First-principles data

According to DFT (r2SCAN), double perovskite LiLa2IrO6 (remark: without LO-TO splitting) has a top zone-centre optical mode of 687 1/cm.
At the DFT (r2SCAN) level, MgSbF5 [#14] (remark: without LO-TO splitting) shows a top zone-centre optical mode of 590 1/cm.
At the DFT (r2SCAN) level, KInP2O7 [P21/c] (remark: without LO-TO splitting) shows a top zone-centre optical mode of 1246 1/cm.
At the r2SCAN+rVV10 level, ordered BaTe0.25Se0.75 [#47] (remark: without LO-TO splitting) shows a top zone-centre optical mode of 136 1/cm.
According to DFT (r2SCAN), NiAs-type magnesium selenide (remark: without LO-TO splitting) has a top zone-centre optical mode of 374 1/cm.
At the DFT (r2SCAN) level, lead uranate [#57] (remark: without LO-TO splitting) shows a top zone-centre optical mode of 743 1/cm.
At the DFT (r2SCAN) level, Ag2F3 [#15] (remark: without LO-TO splitting) shows a top zone-centre optical mode of 439 1/cm.
At the r2SCAN+U level, MnFeGaO4 [Imma] (remark: without LO-TO splitting) shows a top zone-centre optical mode of 666 1/cm.